| crystal | space group | theory | remark | magnetic moment per atom [Bohr magnetons per atom] |
|---|---|---|---|---|
| NO32Sc7V7Y | Fmm2, #42 | HSE06 | - | 0.00 |
| NbRuSi2 | Immm, #71 | r2SCAN | - | 0.00 |
| Ca4MnNi4O28P7 | P1, #1 | r2SCAN+U | the magnetic order is undecided | 0.05 |
| tetragonal lutetium pyrogermanate | - | r2SCAN | - | 0.00 |
| As16AuCo7O48 | P1, #1 | r2SCAN+U | - | 0.06 |
| O16Po4SeTe3 | P1, #1 | r2SCAN+rVV10 | - | 0.00 |
| Y2Si2O7 (yttrium disilicate) | C2/c, #15 | r2SCAN+rVV10 | - | 0.00 |
| BaCu3KO6 | Cmcm, #63 | r2SCAN+U | - | 0.00 |